Calculated properties

## MnP2SnSe4S2, 2D sheet
PBE results
remark: doubtful: it includes the strain energy of another functional's geometry
mixing enthalpy ΔH_mix with respect to MnP2SnS6 and MnP2SnSe6 in the same 2D structure: 1.040 meV per atom